A (1 1 -1)-oriented surface of kyawthuite (BiSbO4) (outermost layer O, subsurface Bi and O) was studied in r2SCAN, where its γ_surf equals 0.82 J m-2.

Within r2SCAN, a (10-11)-oriented surface of La2TeF4 in R-3m, #166 (outermost layer F, subsurface La) is found to have a γ_surf of 0.56 J m-2.

A (1 1 2)-oriented surface of dysprosium platinum germanide DyPt2Ge2 in P4/nmm, #129 (outermost layer PtGe, subsurface Dy2Pt2Ge2) was studied in r2SCAN, where its γ_surf equals 0.98 J m-2.

Within r2SCAN, a (1 0 0)-oriented surface of calcium indium oxide CaIn2O4 in Fd-3m, #227 (outermost layer half a layer of Ca, subsurface 2 O) is found to have a γ_surf of 1.11 J m-2.

Within r2SCAN, a (1 0 0)-oriented surface of NaCl-type DySe (outermost layer DySe, subsurface DySe) is found to have a γ_surf of 0.49 J m-2.

Within r2SCAN, a (1 1 0)-oriented surface of Rb3Au7 intermetallic in Cmmm, #65 (outermost layer half a layer of RbAu, subsurface Rb) is found to have a γ_surf of 0.41 J m-2.

A (11-20)-oriented surface of Sr2YSbO6 in R-3, #148 (outermost layer O, subsurface O and O) was studied in r2SCAN, where its γ_surf equals 1.32 J m-2.

Within r2SCAN, the (0001) surface of CaSnIrO6 in P-31c (ending in half a plane of Ca over 3 O) is found to have a γ_surf of 0.83 J m-2.